Computed values

compound	symmetry	system	method	remark	¹³⁹La isotropic hyperfine coupling constant [MHz]	anisotropic ¹³⁹La hyperfine coupling constant b (A∥ = a + 2b) [MHz]
hexagonal La2O3	#164	nitrogen-nitrogen pair (N(O)–N(O)), charge +1, spin 1/2, on the O site with 6 La at a mean 2.73 Å and the O site with 4 La at a mean 2.39 Å, about Cs symmetry, nucleus: La with 6 O at 2.33 to 2.86 Å and 2 N at 2.50 to 2.94 Å, 2.94 Å from the atom with the most spin	DD-PBE0 on HSE06 geometries	this charge is never the stable one; the isotropic part lacks core polarization	21.2	14.8